[r²SCAN] SeO2Br2 [P4/mmm]: DOS near E_F (about ±0.2 eV) = 0.627 states/eV per atom
[rev-vdW-DF2] orpiment (As2S3) [P21/c], -2% biaxial strain in the (010) plane: hole conductivity effective mass (directional harmonic mean) = 0.674 m_e, strain energy per atom = 5.303 meV/atom, average in-plane stress (σ_xx + σ_yy)/2 (tensile > 0) = -1.889 GPa